First-principles data

Zr6Ru5Pd (Immm) by DFT-PBEsol → ΔH$_f$ -0.6 eV atom⁻¹
Ti4RhCo (P4/mmm), neutral Rh-on-Co antisite, 24-atom cell by DFT-r2SCAN → electronic DOS in a window of about ±0.4 eV centered on the Fermi energy 0.696 states/eV per atom, spin polarization near E$_F$ 5.72 %